First-principles data

Calculations on Ba3SnI8 (C222) with r2SCAN+rVV10 yield an electrons per atom (filled shells, Ba 5p) of 6.0, a band centre from the valence band top (filled shells, Ba 5p) of -12.67 eV, an electrons per atom (filled shells, Sn 5s) of 2.0, a band centre from the valence band top (filled shells, Sn 5s) of -5.11 eV, an electrons per atom (filled shells, Sn 5p) of 1.7 and an electrons per atom (filled shells, I 5p) of 5.6.

Calculations on PdAu8Sn2 (Immm) with r2SCAN meta-GGA yield an electrons per atom (filled shells, Sn 5p) of 2.7 and a band centre from the Fermi level (filled shells, Sn 5p) of -4.07 eV.

Calculations on FrTl2IF2 (P21/m) with r2SCAN+rVV10 yield an electrons per atom (filled shells, F 2p) of 5.7 and a band centre from the valence band top (filled shells, F 2p) of -2.80 eV.

With r2SCAN meta-GGA, we obtain for TiIr5Ga4 (P4/mmm) an electrons per atom (filled shells, Ga 4p) of 2.2 and a band centre from the Fermi level (filled shells, Ga 4p) of -5.52 eV.

With r2SCAN meta-GGA, we obtain for Ga8Al (P-1) an electrons per atom (filled shells, Ga 4s) of 1.2, a band centre from the Fermi level (filled shells, Ga 4s) of -5.68 eV, an electrons per atom (filled shells, Ga 4p) of 1.9, a band centre from the Fermi level (filled shells, Ga 4p) of -4.10 eV, an electrons per atom (filled shells, Al 3p) of 1.9 and a band centre from the Fermi level (filled shells, Al 3p) of -4.63 eV.

With r2SCAN meta-GGA, we obtain for ordered LaGa0.5Al0.5 (P4/mmm) an electrons per atom (filled shells, Ga 4p) of 1.9, a band centre from the Fermi level (filled shells, Ga 4p) of -1.43 eV, an electrons per atom (filled shells, Al 3p) of 1.9 and a band centre from the Fermi level (filled shells, Al 3p) of -1.43 eV.

Calculations on BiInF4 (I41/amd) with r2SCAN meta-GGA yield an electrons per atom (filled shells, Bi 6s) of 1.9, a band centre from the valence band top (filled shells, Bi 6s) of -9.74 eV, an electrons per atom (filled shells, Bi 6p) of 1.0, a band centre from the valence band top (filled shells, Bi 6p) of -6.03 eV, an electrons per atom (filled shells, In 5s) of 1.8 and a band centre from the valence band top (filled shells, In 5s) of -1.48 eV.

With r2SCAN meta-GGA, we obtain for K2Ir(IO3)6 (R-3) an electrons per atom (filled shells, K 3p) of 6.0, a band centre from the valence band top (filled shells, K 3p) of -11.91 eV, an electrons per atom (filled shells, Ir 5d) of 6.6, a band centre from the valence band top (filled shells, Ir 5d) of -3.18 eV, an electrons per atom (filled shells, I 5p) of 2.2 and a band centre from the valence band top (filled shells, I 5p) of -5.94 eV.

With r2SCAN meta-GGA, we obtain for Li2Hg2TeO6 (C2/m) an electrons per atom (filled shells, O 2p) of 5.1 and a band centre from the valence band top (filled shells, O 2p) of -2.18 eV.

Calculations on TiNbZnIn (Pmmm) with r2SCAN meta-GGA yield an electrons per atom (filled shells, In 5s) of 1.2, a band centre from the Fermi level (filled shells, In 5s) of -6.47 eV, an electrons per atom (filled shells, In 5p) of 2.7 and a band centre from the Fermi level (filled shells, In 5p) of -2.96 eV.

Calculations on 3R-MoSe2 with r2SCAN+rVV10 yield an electrons per atom (filled shells, Mo 4d) of 5.2, a band centre from the valence band top (filled shells, Mo 4d) of -3.02 eV, an electrons per atom (filled shells, Se 4p) of 4.2 and a band centre from the valence band top (filled shells, Se 4p) of -3.55 eV.

Calculations on ScHfFeRu (F-43m) with r2SCAN meta-GGA yield an electrons per atom (filled shells, Ru 4d) of 7.5 and a band centre from the Fermi level (filled shells, Ru 4d) of -2.20 eV.

Calculations on Tl2Ti3O7 (P21/m) with r2SCAN meta-GGA yield an electrons per atom (filled shells, O 2p) of 4.9 and a band centre from the valence band top (filled shells, O 2p) of -2.35 eV.

Calculations on Ba4ZnIn3 (P4/mmm) with r2SCAN meta-GGA yield an electrons per atom (filled shells, In 5p) of 2.6 and a band centre from the Fermi level (filled shells, In 5p) of -0.98 eV.

Calculations on C13H17ClN2O3S (P-1) with r2SCAN+rVV10 yield an electrons per atom (filled shells, N 2p) of 3.4, a band centre from the valence band top (filled shells, N 2p) of -6.65 eV, an electrons per atom (filled shells, S 3p) of 4.4, a band centre from the valence band top (filled shells, S 3p) of -2.04 eV, an electrons per atom (filled shells, Cl 3p) of 5.2 and a band centre from the valence band top (filled shells, Cl 3p) of -3.51 eV.

With r2SCAN+rVV10, we obtain for C16H14F6N4O6S2Te2 (P-1) an electrons per atom (filled shells, S 3p) of 1.4, a band centre from the valence band top (filled shells, S 3p) of -6.31 eV, an electrons per atom (filled shells, F 2p) of 5.1 and a band centre from the valence band top (filled shells, F 2p) of -6.13 eV.

With r2SCAN meta-GGA, we obtain for Fe5Ga3Sn2 (Cmcm) an electrons per atom (filled shells, Sn 5s) of 1.4, a band centre from the Fermi level (filled shells, Sn 5s) of -8.22 eV, an electrons per atom (filled shells, Sn 5p) of 2.9 and a band centre from the Fermi level (filled shells, Sn 5p) of -3.86 eV.

Calculations on C14H15ClN2O (P-1) with r2SCAN+rVV10 yield an electrons per atom (filled shells, N 2p) of 3.8, a band centre from the valence band top (filled shells, N 2p) of -6.21 eV, an electrons per atom (filled shells, Cl 3p) of 5.7 and a band centre from the valence band top (filled shells, Cl 3p) of -1.21 eV.

With r2SCAN meta-GGA, we obtain for Zr2TiAgC (P4/mmm) an electrons per atom (filled shells, C 2p) of 3.4 and a band centre from the Fermi level (filled shells, C 2p) of -3.33 eV.

Calculations on VCr2Ga (P42/mmc) with r2SCAN meta-GGA yield an electrons per atom (filled shells, Ga 4p) of 2.7 and a band centre from the Fermi level (filled shells, Ga 4p) of -3.16 eV.

Calculations on Nb2Cr4Si3C3 (C2/c) with r2SCAN meta-GGA yield an electrons per atom (filled shells, C 2p) of 3.2 and a band centre from the Fermi level (filled shells, C 2p) of -5.04 eV.

With r2SCAN meta-GGA, we obtain for Fe2Zn5 (P4/mbm) an electrons per atom (filled shells, Fe 3d) of 7.0, a band centre from the Fermi level (filled shells, Fe 3d) of -2.40 eV, an electrons per atom (filled shells, Zn 3d) of 10 and a band centre from the Fermi level (filled shells, Zn 3d) of -7.49 eV.

Calculations on K2USnO6 (Fm-3m) with r2SCAN meta-GGA yield an electrons per atom (filled shells, Sn 5s) of 0.7, a band centre from the valence band top (filled shells, Sn 5s) of -6.31 eV, an electrons per atom (filled shells, Sn 5p) of 0.9, a band centre from the valence band top (filled shells, Sn 5p) of -3.55 eV, an electrons per atom (filled shells, O 2p) of 4.8 and a band centre from the valence band top (filled shells, O 2p) of -1.76 eV.

With r2SCAN meta-GGA, we obtain for ScIrGa4 (Cmcm) an electrons per atom (filled shells, Sc 3d) of 1.8, a band centre from the Fermi level (filled shells, Sc 3d) of -2.14 eV, an electrons per atom (filled shells, Ir 5d) of 8.1, a band centre from the Fermi level (filled shells, Ir 5d) of -3.17 eV, an electrons per atom (filled shells, Ga 4s) of 1.1 and a band centre from the Fermi level (filled shells, Ga 4s) of -6.68 eV.